An Au-on-Zn substitution in Zr<sub>4</sub>ZnInC<sub>2</sub> [P-6m2] (1 in every 4 substituted) was studied in GGA-PBEsol, where its near-Fermi-level density of states (DOS, window half-width ≈ 0.4 eV) equals 0.562 states/eV per atom.
A neutral vacancy on the Ti sublattice (site 4 of 4) in Ti<sub>4</sub>CuAl<sub>5</sub> [P3m1] (supercell of 40 atoms) was studied in GGA-PBEsol, where its near-Fermi-level density of states (DOS, window half-width ≈ 0.4 eV) equals 0.762 states/eV per atom.
Within r²SCAN, Sc<sub>2</sub>HfZr<sub>4</sub>Ti [P4/mmm] is found to have a near-Fermi-level density of states (DOS, window half-width ≈ 0.4 eV) of 1.407 states/eV per atom.
TaAl<sub>2</sub> [Pnma] was studied in EV93, where its near-Fermi-level density of states (DOS, window half-width ≈ 0.4 eV) equals 0.393 states/eV per atom.
A Zn-on-Cu substitution in YCu<sub>6</sub>O<sub>8</sub>Cl [Fm-3m] (1 in every 12 substituted) was studied in LDA, where its near-Fermi-level density of states (DOS, window half-width ≈ 0.4 eV) equals 0.416 states/eV per atom.
A Sn-on-As substitution in Pb<sub>2</sub>AsI [R3m] (1 in every 7 substituted) was studied in MGGAC, where its near-Fermi-level density of states (DOS, window half-width ≈ 0.4 eV) equals 0.111 states/eV per atom.
Within HSE, Ti substituting for Au in L12 AuCu3 [Pm-3m] (1 in 8) (remark: doubtful: a missing or small moment may come from starting with too little spin, or none) is found to have a near-Fermi-level density of states (DOS, window half-width ≈ 0.4 eV) of 0.285 states/eV per atom.
CrGaAl<sub>2</sub> [I4/mmm] was studied in LDA, where its near-Fermi-level density of states (DOS, window half-width ≈ 0.4 eV) equals 0.373 states/eV per atom and its max. atomic spin moment m<sub>s</sub> equals 2.200 Bohr magnetons.
A Cd-on-Al substitution (site 1 of 2) in AgCu<sub>15</sub>Al<sub>4</sub> [P4/mmm] (x_Cd = 12.5%) was studied in r2SCAN+D4, where its near-Fermi-level density of states (DOS, window half-width ≈ 0.4 eV) equals 0.278 states/eV per atom.
Within optB88-vdW, LaYRu<sub>2</sub>Zn [Imm2] is found to have a near-Fermi-level density of states (DOS, window half-width ≈ 0.4 eV) of 0.806 states/eV per atom.
Within HLE17, a neutral Mg vacancy in BaMgCu [P4/nmm] (24-atom cell) is found to have a near-Fermi-level density of states (DOS, window half-width ≈ 0.4 eV) of 0.776 states/eV per atom.
Within GGA-PBEsol, Hf<sub>6</sub>SiBi<sub>2</sub> [P31m] is found to have a near-Fermi-level density of states (DOS, window half-width ≈ 0.4 eV) of 0.593 states/eV per atom.
Within r²SCAN, a neutral vacancy on the In sublattice in Sc<sub>3</sub>Pt<sub>4</sub>In [R-3m] (supercell of 32 atoms) is found to have a near-Fermi-level density of states (DOS, window half-width ≈ 0.4 eV) of 0.492 states/eV per atom.
Within rVV10, a N-on-O substitution in OsOCl<sub>2</sub> [Immm] (1 in every 9 substituted) is found to have a near-Fermi-level density of states (DOS, window half-width ≈ 0.4 eV) of 0.238 states/eV per atom.
Within rMS-RPBEl, Ca<sub>2</sub>Pd<sub>2</sub>Al<sub>4</sub>SiGe [Amm2] is found to have a near-Fermi-level density of states (DOS, window half-width ≈ 0.4 eV) of 0.264 states/eV per atom.
Ir3SeSTe4 [Cm] was studied in HSEsol, where its near-Fermi-level density of states (DOS, window half-width ≈ 0.4 eV) equals 0.147 states/eV per atom.
A Ca-on-Mg substitution (13-fold site) in Mg<sub>5</sub>Pd<sub>2</sub>Cu [Pbam] (1 in every 20 substituted) was studied in HISS, where its near-Fermi-level density of states (DOS, window half-width ≈ 0.4 eV) equals 0.281 states/eV per atom.
Within HSE, Cr<sub>5</sub>Ge<sub>3</sub>C [P6<sub>3</sub>/mcm] is found to have a near-Fermi-level density of states (DOS, window half-width ≈ 0.4 eV) of 0.253 states/eV per atom, an electron spin polarization in an energy window around E<sub>F</sub> of -21.80 % and a max. atomic spin moment m<sub>s</sub> of 2.743 Bohr magnetons.
Within SCAN, CoRuCuAl3 [I4/mmm] (remark: doubtful: the average over energy may be far from the value at the Fermi level itself, and can even change the other way) is found to have a near-Fermi-level density of states (DOS, window half-width ≈ 0.4 eV) of 0.297 states/eV per atom.
Within optB88-vdW, LaAg<sub>6</sub>Al<sub>2</sub> [P4/mmm] is found to have a near-Fermi-level density of states (DOS, window half-width ≈ 0.4 eV) of 0.432 states/eV per atom.
V<sub>5</sub>Mn<sub>6</sub>Ga [C2/m] was studied in GGA-PBEsol (remark: doubtful: it relaxed to a cell whose proportions differ from the given one's by over 8%), where its near-Fermi-level density of states (DOS, window half-width ≈ 0.4 eV) equals 0.641 states/eV per atom, its electron spin polarization in an energy window around E<sub>F</sub> equals -31.78 % and its max. atomic spin moment m<sub>s</sub> equals 0.661 Bohr magnetons.
Within GGA-PBEsol, a neutral vacancy on the Ni sublattice (site 1 of 2) in Ti<sub>6</sub>Ni<sub>7</sub>Al<sub>16</sub> [Fm-3m] (supercell of 29 atoms) is found to have a near-Fermi-level density of states (DOS, window half-width ≈ 0.4 eV) of 0.485 states/eV per atom.
A neutral B interstitial defect in Pt<sub>5</sub>Pd [P4/mmm] (supercell of 24 atoms) was studied in GAM, where its near-Fermi-level density of states (DOS, window half-width ≈ 0.4 eV) equals 1.463 states/eV per atom.
Sc<sub>12</sub>TiAl<sub>3</sub> [P4/mmm] was studied in HSE, where its near-Fermi-level density of states (DOS, window half-width ≈ 0.4 eV) equals 0.985 states/eV per atom.
A neutral Cl-on-Tc antisite in TcF<sub>2</sub>Cl<sub>2</sub> [Cmmm] (supercell of 30 atoms) was studied in rVV10, where its near-Fermi-level density of states (DOS, window half-width ≈ 0.4 eV) equals 0.920 states/eV per atom.
Within TM, Pt<sub>8</sub>Te [I4/mmm] is found to have a near-Fermi-level density of states (DOS, window half-width ≈ 0.4 eV) of 0.938 states/eV per atom.
Within vdW-DF-cx, Ag substituting for Pd (site 2 of 3) in La2ScPd4Sb3 [P-4m2] (25% Ag) is found to have a near-Fermi-level density of states (DOS, window half-width ≈ 0.4 eV) of 0.481 states/eV per atom.
La<sub>2</sub>Cr<sub>2</sub>CSi<sub>2</sub> [I4/mmm] was studied in GGA-PBEsol, where its near-Fermi-level density of states (DOS, window half-width ≈ 0.4 eV) equals 0.895 states/eV per atom.
Within LDA, YRhAl<sub>5</sub> [P4/mmm] (remark: doubtful) is found to have a near-Fermi-level density of states (DOS, window half-width ≈ 0.4 eV) of 0.251 states/eV per atom.
A neutral vacancy on the B sublattice in Fe<sub>2</sub>PdAl<sub>2</sub>B<sub>2</sub> [Cmmm] (supercell of 35 atoms) was studied in MGGAC, where its near-Fermi-level density of states (DOS, window half-width ≈ 0.4 eV) equals 0.368 states/eV per atom, its electron spin polarization in an energy window around E<sub>F</sub> equals -11.64 % and its max. atomic spin moment m<sub>s</sub> equals 1.624 Bohr magnetons.
Within HSE12s, a neutral Si interstitial in La<sub>3</sub>Pt<sub>2</sub>Si<sub>4</sub> [C2/m] (supercell of 27 atoms) is found to have a near-Fermi-level density of states (DOS, window half-width ≈ 0.4 eV) of 0.434 states/eV per atom.
A neutral La-on-Ba antisite in BaLaTe<sub>2</sub> [R3m] (supercell of 28 atoms) was studied in r²SCAN, where its near-Fermi-level density of states (DOS, window half-width ≈ 0.4 eV) equals 0.571 states/eV per atom.